1. TiS2, sheet, on the lattice of TiSe2: GGA-PBEsol mean NN distance 2.426 Å, out-of-plane distance between the outermost atoms 2.753 Å, mean distance between the sulfur site and the 3 closest atoms 2.426 Å